Formula & Symmetry & Functional & Net magnetic moment [μB per atom] \\
\hline
trigonal Li$_{4}$N$_{4}$TiZr & P$\bar{3}$m1, trigonal & DFT (r2SCAN) & 0.0 \\